crystal & space group & case & functional & remark & ΔE_f [eV/atom] & experiment \\
\hline
La6Co2Pt & P-31m & - & r²SCAN & - & -0.3 & - \\
TiAu4 & No. 62 & - & PET-MAD-S 1.6 (machine-learned potential) & - & -0.3 & - \\
Sr2HfSbO6 & No. 14 & - & PBEsol & - & -2.8 & - \\
LuC2 & No. 12 & - & r²SCAN & - & -0.4 & LuC2 (I4/mmm): formation enthalpy -117 kJ/mol (298 K) \\
In7Sn5 & Pmm2 & - & WC & doubtful: it includes the strain energy of another functional's geometry & 0.0 & - \\
Cu2In3Sb2 & C2/m & - & optB88-vdW & doubtful: it includes the strain energy of another functional's geometry & 0.2 & - \\
Ca2LaIn9 & No. 139 & I4/mmm configuration, 67% heteroatomic pairs & HSE06 & doubtful: it includes the strain energy of another functional's geometry & -0.4 & - \\
Cd2Zn2SSe3 & No. 160 & - & PET-OMAD-S (machine-learned potential) & - & -0.6 & - \\
CrMo3C2N2 & No. 156 & - & r2SCAN+rVV10 & - & -0.3 & - \\
MoW2S8 & No. 164 & - & HSE06+D3(BJ) & doubtful: it includes the strain energy of another functional's geometry & -0.2 & - \\
AgCd2AlSe4 & P1 & P1 order with 58% unlike pairs & HSE06 & - & -0.7 & - \\
KCaNb2O6 & No. 65 & - & PBEsol & - & -2.8 & - \\